First-principles data

Compound	Functional	Remark	Result	measured
Hg0.3125Zn0.6875S0.3125Se0.6875/GaAs0.625P0.1875Sb0.1875 on Ge(110)	HSE06 + SOC	-	hole barrier from the first layer into the second -0.825 eV; computed first layer's gap 1.50 eV; computed second layer's gap 1.22 eV	-
Ge/CdS on MgS0.6875Se0.3125(110)	HSE06 + SOC	-	hole barrier from the first layer into the second 1.89 eV; computed first layer's gap 0.429 eV; computed second layer's gap 2.08 eV	the interface of Ge with CdS: valence band offset = 1.75 eV (Ge's edge is the higher, (10-10) face, no intralayer, Ge overlayer on CdS, photoemission)
junction between LaInO3 and SrSnO3, pseudomorphic on SrSnO3(001)	a dielectric-dependent hybrid + SOC	-	hole barrier from the first layer into the second 0.778 eV; computed first layer's gap 4.89 eV; computed second layer's gap 4.28 eV	-
Al0.25Ga0.75Sb/Al0.375Ga0.625As0.375Sb0.625 on GaSb(001)	HSE06 + SOC	-	hole barrier from the first layer into the second 0.137 eV; computed first layer's gap 0.880 eV	-
junction between SrGeO3 and BiGaO3, pseudomorphic on SrTiO3(001)	a dielectric-dependent hybrid + SOC	-	hole barrier from the first layer into the second -1.01 eV; computed first layer's gap 2.21 eV; computed second layer's gap 3.19 eV	-
junction between AlAs and Ge, pseudomorphic on Cd0.625Mg0.375S(110)	HSE06 + SOC	-	hole barrier from the first layer into the second -1.25 eV; computed first layer's gap 1.90 eV; computed second layer's gap 0.239 eV	the interface of Ge with AlAs: valence band offset = 0.95 eV (in size, amorphous Ge deposited on AlAs(110), photoemission)
junction between BiLuO3 and La0.5Bi0.5In0.5Y0.5O3, pseudomorphic on La0.5Bi0.5In0.5Y0.5O3(001)	a dielectric-dependent hybrid + SOC	-	hole barrier from the first layer into the second 0.299 eV; computed first layer's gap 3.56 eV; computed second layer's gap 4.21 eV	-
Si0.125Ge0.875/In0.375Al0.5Ga0.125As0.25P0.75 on Ge(110)	HSE06 + SOC	-	hole barrier from the first layer into the second 1.09 eV; computed first layer's gap 0.767 eV; computed second layer's gap 2.06 eV	-
junction between AgNbO3 and K0.5Ag0.5Ta0.75Sb0.25O3, pseudomorphic on K0.5Ag0.5Ta0.75Sb0.25O3(001)	a dielectric-dependent hybrid + SOC	-	hole barrier from the first layer into the second 0.756 eV; computed first layer's gap 2.28 eV; computed second layer's gap 3.87 eV	-
junction between Ge and In0.4375Ga0.5625As0.5P0.5, pseudomorphic on Ge(110)	HSE06 + SOC	-	hole barrier from the first layer into the second 0.645 eV; computed first layer's gap 0.716 eV; computed second layer's gap 1.38 eV	-
junction between ZnSe and Ge, pseudomorphic on ZnSe(110)	HSE06 + SOC	-	hole barrier from the first layer into the second -1.56 eV; computed first layer's gap 2.32 eV; computed second layer's gap 0.713 eV	the interface of Ge with ZnSe: valence band offset = 1.52 eV (Ge's edge is the higher)
junction between ZnxMg1−xSe (x = 0.75) and Ge, pseudomorphic on GaAs(110)	HSE06 + SOC	-	hole barrier from the first layer into the second -1.71 eV; computed first layer's gap 2.55 eV; computed second layer's gap 0.711 eV	-
junction between β-Al0.25In0.5Ga1.25O3 and β-(AlxGa1−x)2O3 (x = 0.125), pseudomorphic on β-Ga2O3(010)	a dielectric-dependent hybrid + SOC	this method failed a lab check: barrier for holes	hole barrier from the first layer into the second 0.121 eV	-
junction between KxAg1−xNbO3 (x = 0.5) and SrTiO3, pseudomorphic on SrTiO3(001)	a dielectric-dependent hybrid + SOC	-	hole barrier from the first layer into the second 0.256 eV; computed first layer's gap 2.59 eV; computed second layer's gap 3.45 eV	-
junction between β-Al0.25In0.5Ga1.25O3 and β-(InxGa1−x)2O3 (x = 0.125), pseudomorphic on β-In0.25Ga1.75O3(010)	a dielectric-dependent hybrid + SOC	this method failed a lab check: barrier for holes	hole barrier from the first layer into the second 0.142 eV	-
Si0.09375Ge0.90625/Hg0.3125Zn0.6875S on GaAs(110)	HSE06 + SOC	-	hole barrier from the first layer into the second 1.60 eV; computed first layer's gap 0.745 eV; computed second layer's gap 1.91 eV	-